formula & space group & case & functional & remark & result \\
\hline
AgTeO$_3$ & C2/m, no. 12 & - & OFR2 & - & D(E) averaged from about 0.4 eV below to about 0.4 eV above E$_F$ 0.416 states/eV per atom \\
HfZr$_4$NbN$_6$ & P3m1, no. 156 & phosphorus on the nitrogen site (site 6 of 6), 1 out of 18 & r2SCAN+SOC & - & D(E) averaged from about 0.4 eV below to about 0.4 eV above E$_F$ 0.327 states/eV per atom \\
Zr$_6$AuSn$_2$ & P31m, no. 157 & neutral gold-on-tin antisite, 27-atom supercell & DFT (PBEsol) & - & D(E) averaged from about 0.4 eV below to about 0.4 eV above E$_F$ 1.090 states/eV per atom \\
Hf$_2$TiSe$_4$Te$_2$ & C2/m, no. 12 & - & HSE06+D3(BJ) & doubtful & D(E) averaged from about 0.4 eV below to about 0.4 eV above E$_F$ 0.162 states/eV per atom \\
Mg$_2$Pt$_3$Ga$_2$ & R-3m, no. 166 & indium on the gallium site, 1 out of 14 & hybrid DFT (HSE06) & - & D(E) averaged from about 0.4 eV below to about 0.4 eV above E$_F$ 0.199 states/eV per atom \\
La2Cu5Au & Amm2 & - & DFT (PBEsol) & - & D(E) averaged from about 0.4 eV below to about 0.4 eV above E$_F$ 0.560 states/eV per atom; maximum zone-centre vibrational frequency of the computational cell 200.7 1/cm; mixing enthalpy with respect to P63/mmc LaAu$_3$ and P63/mmc LaCu$_3$ -8.161 meV atom⁻¹ \\
LaIrPd & Imma, no. 74 & - & HSE12s & - & D(E) averaged from about 0.4 eV below to about 0.4 eV above E$_F$ 0.513 states/eV per atom \\
Hf$_6$CoGa$_2$ & P-62m, no. 189 & molybdenum on the hafnium site (13-fold site), dopant: Mo, 16.7% & optB88-vdW & - & D(E) averaged from about 0.4 eV below to about 0.4 eV above E$_F$ 0.944 states/eV per atom \\
K3Pt2O4 & Cmcm & neutral Pt vacancy (site 2 of 2), 36-atom cell & BEEF-vdW & - & D(E) averaged from about 0.4 eV below to about 0.4 eV above E$_F$ 0.662 states/eV per atom \\
TiW$_7$ & P4/mmm, no. 123 & hafnium on the titanium site, 1 out of 4 & DFT (PBEsol) & - & D(E) averaged from about 0.4 eV below to about 0.4 eV above E$_F$ 0.424 states/eV per atom \\
Pt$_2$Au$_2$Cu$_3$ & P-1, no. 2 & neutral copper-on-gold antisite, 28-atom supercell & DFT (PBEsol) & - & D(E) averaged from about 0.4 eV below to about 0.4 eV above E$_F$ 0.450 states/eV per atom \\
Ta$_4$Ru$_5$Zn & P4/mmm, no. 123 & - & DFT (PBEsol) & - & D(E) averaged from about 0.4 eV below to about 0.4 eV above E$_F$ 0.835 states/eV per atom \\
VGa$_3$ & I4/mmm, no. 139 & aluminum on the gallium site (site 2 of 2), 1 out of 27 & DFT (r2SCAN) & - & D(E) averaged from about 0.4 eV below to about 0.4 eV above E$_F$ 0.235 states/eV per atom \\
Ta$_2$Mo$_4$B$_3$C & Amm2, no. 38 & - & TM & - & D(E) averaged from about 0.4 eV below to about 0.4 eV above E$_F$ 0.520 states/eV per atom \\
Ba$_8$RhPtAg$_2$ & P2/m, no. 10 & neutral rhodium-on-silver antisite, 24-atom supercell & DFT (PBEsol) & - & D(E) averaged from about 0.4 eV below to about 0.4 eV above E$_F$ 0.623 states/eV per atom \\
Ti$_3$ZnO & Cmcm, no. 63 & neutral zinc vacancy, 30-atom supercell & BEEF-vdW & - & D(E) averaged from about 0.4 eV below to about 0.4 eV above E$_F$ 0.814 states/eV per atom \\
Sc$_{10}$C$_2$NCl$_{15}$ & P1, no. 1 & - & HISS & - & D(E) averaged from about 0.4 eV below to about 0.4 eV above E$_F$ 0.256 states/eV per atom \\
Ba$_2$IrCu & R3m, no. 160 & - & TASK & - & D(E) averaged from about 0.4 eV below to about 0.4 eV above E$_F$ 0.564 states/eV per atom \\
Ca$_2$Zn$_3$GaGe$_4$ & P-4m2, no. 115 & neutral zinc vacancy (5-fold site), 30-atom supercell & DFT (PBEsol) & - & D(E) averaged from about 0.4 eV below to about 0.4 eV above E$_F$ 0.284 states/eV per atom \\
rock-salt ScN & Fm-3m & - & rev-vdW-DF2 & - & D(E) averaged from about 0.4 eV below to about 0.4 eV above E$_F$ 0.037 states/eV per atom \\
NbWGe2Si2 & P4mm & neutral Nb vacancy, 24-atom cell & HISS & - & D(E) averaged from about 0.4 eV below to about 0.4 eV above E$_F$ 0.265 states/eV per atom \\
ordered Zr$_{0.5}$Ti$_{1.5}$C & P-3m1, no. 164 & neutral zirconium-on-titanium antisite, 36-atom supercell & r2SCAN+D3(BJ)-ATM & - & D(E) averaged from about 0.4 eV below to about 0.4 eV above E$_F$ 0.763 states/eV per atom \\
AuNiSb & F-43m, no. 216 & neutral antimony vacancy, 24-atom supercell & hybrid DFT (HSE06) & - & D(E) averaged from about 0.4 eV below to about 0.4 eV above E$_F$ 0.417 states/eV per atom \\
Sc$_3$Rh$_2$In$_4$ & P-6, no. 174 & gallium on the indium site (12-fold site), 1 out of 12 & N12 & - & D(E) averaged from about 0.4 eV below to about 0.4 eV above E$_F$ 0.559 states/eV per atom \\
Mn$_2$Pt$_9$Sn & P4/mmm, no. 123 & vanadium on the manganese site, 1 out of 4 & r2SCAN+rVV10 & - & D(E) averaged from about 0.4 eV below to about 0.4 eV above E$_F$ 0.635 states/eV per atom; spin polarisation of the electronic states near the Fermi level 19.74 %; net magnetic moment of the simulation cell (spin only) 15.71 μB; maximum local spin moment 4.208 μB \\
Ni$_6$BSi$_2$ & P31m, no. 157 & neutral silicon vacancy, 27-atom supercell & MS-B86bl & - & D(E) averaged from about 0.4 eV below to about 0.4 eV above E$_F$ 0.660 states/eV per atom \\
VPd$_2$Ag & Cmmm, no. 65 & - & DFT (r2SCAN) & - & D(E) averaged from about 0.4 eV below to about 0.4 eV above E$_F$ 0.842 states/eV per atom \\
Ti2AgAl3 & Amm2 & neutral Ag-on-Al antisite (site 2 of 3), 36-atom cell & DFT (r2SCAN) & - & D(E) averaged from about 0.4 eV below to about 0.4 eV above E$_F$ 0.536 states/eV per atom; spin polarisation of the electronic states near the Fermi level -6.17 %; net magnetic moment of the simulation cell (spin only) 4.558 μB; maximum local spin moment 0.716 μB \\
Mg$_2$TaPt$_3$ & P4/mmm, no. 123 & zinc on the magnesium site, 1 out of 8 & r2SCAN+SOC & - & D(E) averaged from about 0.4 eV below to about 0.4 eV above E$_F$ 0.408 states/eV per atom \\
CaYAgCu & F-43m, no. 216 & neutral calcium vacancy, 32-atom supercell & DFT (r2SCAN) & - & D(E) averaged from about 0.4 eV below to about 0.4 eV above E$_F$ 0.707 states/eV per atom \\
V$_4$AgGaC$_2$ & P-6m2, no. 187 & boron on the carbon site, 1 out of 8 & BEEF-vdW & - & D(E) averaged from about 0.4 eV below to about 0.4 eV above E$_F$ 0.637 states/eV per atom \\
CaLaPd$_5$As$_2$ & P4/mmm, no. 123 & neutral palladium vacancy (12-fold site), 36-atom supercell & DFT (r2SCAN) & - & D(E) averaged from about 0.4 eV below to about 0.4 eV above E$_F$ 0.373 states/eV per atom \\